First-principles data

| Crystal | Theory | Remark | Bond dissociation energy at 0 K [eV] |
|---|---|---|---|
| gas-phase dissociation Ga(OEt)2 → Ga(OEt) + OEt | r2SCAN-D4//ωB97X-D3(BJ) | not checked against measurements; a structure keeps a stray imaginary mode | 1.56 |
| H atom loss from gaseous SiH$_3$(OAc) to form SiH$_2$(OAc) | CCSD(T)//ωB97X-D3(BJ) | not checked against measurements | 3.99 |
| the gas-phase dissociation AlBr3(NHMe2) → AlBr2(NHMe2) + Br | ωB97M-V//ωB97X-D3(BJ) | not checked against measurements | 4.65 |
| bond breaking in a free NiI molecule to give neutral Ni and I atoms | CCSD(T)//ωB97X-D3(BJ) | not checked against measurements; includes a large, rough spin-orbit shift | 2.88 |
| reaction Co(CO)(NO)(PF$_3$)(g) → Co(CO)(PF$_3$)(g) + NO(g) | B2GP-PLYP-D3(BJ)//ωB97X-D3(BJ) | not checked against measurements; the double hybrid and the other functionals disagree | 0.73 |
| gas-phase dissociation Ir(EtCp)(C2H4)2 → Ir(EtCp)(C2H4) + C2H4 | r2SCAN-D4//ωB97X-D3(BJ) | not checked against measurements | 2.15 |
| F atom loss from gaseous WH$_2$F$_3$ to form WH$_2$F$_2$ | PBE0-D3(BJ)//ωB97X-D3(BJ) | not checked against measurements; a ground state's spin is unsure | 4.68 |
| the gas-phase dissociation RhCl(NH2) → Rh(NH2) + Cl | r2SCAN-D4//ωB97X-D3(BJ) | not checked against measurements; a ground state's spin is unsure | 3.59 |
| the gas-phase dissociation MoCl(OMe) → MoCl + OCH3 | B2GP-PLYP-D3(BJ)//ωB97X-D3(BJ) | not checked against measurements | 3.67 |
| F atom loss from gaseous TiF$_2$Cl to form TiFCl | r2SCAN-D4//ωB97X-D3(BJ) | not checked against measurements | 6.39 |
| F atom loss from gaseous SnF$_4$(OH$_2$) to form SnF$_3$(OH$_2$) | PBE0-D3(BJ)//ωB97X-D3(BJ) | not checked against measurements | 4.54 |
| gas-phase dissociation Zr(NH2)2(NMe2) → Zr(NH2)(NMe2) + NH2 | B2GP-PLYP-D3(BJ)//ωB97X-D3(BJ) | not checked against measurements; a ground state's spin is unsure | 4.55 |